cubic Ti<sub>3</sub>SnB (space group Pm-3m) / GGA-PBE / ρ<sub>calc</sub>: 5.63 g/cm³ / energy relative to competing phases: 53 meV/atom / cohesive energy: 5.54 eV/atom / Fermi-level density of states: 0.70 per eV per atom
Ba2AgBSe4 (space group I-42m) / GGA-PBE / ρ<sub>calc</sub>: 5.59 g/cm³ / energy relative to competing phases: 167 meV/atom / cohesive energy: 3.84 eV/atom
triclinic Li<sub>2</sub>MnF<sub>5</sub> (space group P-1) / r2SCAN+rVV10 / ρ<sub>calc</sub>: 3.12 g/cm³ / energy relative to competing phases: 63 meV/atom / cohesive energy: 4.39 eV/atom
cubic perovskite RbPbCl<sub>3</sub> (space group Pm-3m) / r2SCAN+rVV10 / ρ<sub>calc</sub>: 3.75 g/cm³ / energy relative to competing phases: 91 meV/atom / cohesive energy: 3.30 eV/atom
tetragonal LiNi<sub>3</sub>O<sub>4</sub> (space group I4<sub>1</sub>22) / HSE / ρ<sub>calc</sub>: 5.87 g/cm³
hexagonal GeTe (space group P6<sub>3</sub>/mmc) / r2SCAN+D4 / ρ<sub>calc</sub>: 6.18 g/cm³ / Fermi-level density of states: 0.13 per eV per atom [measured: GeTe (R3m): density 6.14 g/cm³]
trigonal ordered GaSe<sub>0.75</sub>S<sub>0.25</sub> (space group P3m1) / r²SCAN / ρ<sub>calc</sub>: 4.57 g/cm³ / energy relative to competing phases: 8 meV/atom / cohesive energy: 3.44 eV/atom
AgLa4BiO4 (space group Cmmm) / GGA-PBE / ρ<sub>calc</sub>: 6.77 g/cm³ / energy relative to competing phases: -40 meV/atom / cohesive energy: 6.03 eV/atom
CuNiF4 (space group I41md) / r²SCAN / ρ<sub>calc</sub>: 4.97 g/cm³ / energy relative to competing phases: 14 meV/atom / cohesive energy: 4.04 eV/atom
tetragonal Cs<sub>2</sub>ZnMnF<sub>6</sub> (space group P4/mmm) / r²SCAN / ρ<sub>calc</sub>: 5.33 g/cm³ / energy relative to competing phases: 17 meV/atom / cohesive energy: 4.00 eV/atom
hexagonal Na<sub>3</sub>As (space group P6<sub>3</sub>/mmc) / r2SCAN+rVV10 / ρ<sub>calc</sub>: 2.45 g/cm³ / energy relative to competing phases: -240 meV/atom / cohesive energy: 2.16 eV/atom [measured: density 2.37 g/cm³ (X-ray density)]
MgMo2O4 (space group Fd-3m) / r2SCAN+U / ρ<sub>calc</sub>: 5.49 g/cm³ / energy relative to competing phases: -4 meV/atom
triclinic ordered Au<sub>3</sub>Se<sub>0.5</sub>S<sub>1.5</sub> (space group P1) / r2SCAN+D4 / ρ<sub>calc</sub>: 9.10 g/cm³ / energy relative to competing phases: 40 meV/atom
NaScBr4 (space group C2/c) / r²SCAN / ρ<sub>calc</sub>: 3.31 g/cm³ / cohesive energy: 3.59 eV/atom
orthorhombic WCr<sub>2</sub>Si<sub>6</sub> (space group Fmmm) / r²SCAN / ρ<sub>calc</sub>: 6.84 g/cm³ / energy relative to competing phases: 32 meV/atom / cohesive energy: 5.02 eV/atom / Fermi-level density of states: 0.07 per eV per atom
cubic Dy<sub>2</sub>RhAu (space group Fm-3m) / r²SCAN / ρ<sub>calc</sub>: 12.22 g/cm³ / energy relative to competing phases: 57 meV/atom / Fermi-level density of states: 0.56 per eV per atom